DFT results

r²SCAN gives MnP-type NiSi (Pnma) an energy of formation of -0.5 eV per atom. As measured, it has a formation enthalpy of -21.41 kcal/mol (298 K).